First-principles data

formula; space group; functional; theoretical density [g/cc]; E_compound − E_competing phases [meV/atom]; cohesion energy [eV atom⁻¹]
monoclinic Li3CuBeS3; #8; DFT (r2SCAN); 2.56; 84; 3.77